| crystal | space group | method | remark | formation energy [eV atom⁻¹] | experiment |
|---|---|---|---|---|---|
| LiNbO₃ | C2/m, No. 12 | GGA-PBEsol | - | -2.61 | LiNbO3 (hexagonal, R3c): formation enthalpy -1365.2 kJ/mol (298 K) |
| ordered SnZr₀.₅Ti₀.₅O₃ | Pmm2, No. 25 | GGA-PBEsol | - | -2.45 | - |
| Eu₃AlP₃ | Cmce, No. 64 | PBE+U | - | -1.07 | - |
| cubic perovskite SrNbO₃ | Pm3̄m, No. 221 | LDA | - | -3.18 | - |
| Y₄IrCuZn₂ | R3̄m, No. 166 | PET-MAD-S 1.6 (machine-learned potential) | - | -0.52 | - |
| RuPbGeTaO₆ | F4̄3m, No. 216 | LAK | doubtful: it includes the strain energy of another functional's geometry | -1.74 | - |
| TaNbCN | P3m1 | GGA-PBE | doubtful: it includes the strain energy of another functional's geometry | -0.38 | - |
| Li₂BiNbO₆ | P4/m, No. 83 | WC | doubtful: it includes the strain energy of another functional's geometry | -1.75 | - |